Calculated properties

a C dangling bond (backed by three C, a C on a Si site of the top layer) with added SH near the interface of SiO2 on the polar faces of 4H-SiC (model 4), 1.1 Å into the 4H-SiC from interface 1, the Si face, (0001), of 4H-SiC against SiO2
functional: HSE
remark: one site in one model; a metastable level; a lower structure may be missing; the passivant also bonds to other atoms; its rebonding leaves an atom further out short of a bond; its depth differs with its charge; this method missed its lab check
transition level above valence band of 4H-SiC (+2/+1): 0.04 eV